Calculations on aqueous [WO(C2O4)(OH)2(H2O)] (distorted octahedral, singlet, ligand bound by 2 carboxyl O; ligand, in any protonation state: oxalate) with B3LYP-D4/C-PCM with no outer waters yield a shortest W–O(carboxyl) bond length of 2.032 Å, a W–O(ligand carboxyl) bond length (max.) of 2.043 Å, a length of the terminal W–oxo bond of 1.703 Å, a min. bond length (W-OH) of 1.872 Å, a longest W–O(hydroxide) bond length of 1.878 Å and a tungsten–water bond length of 2.351 Å.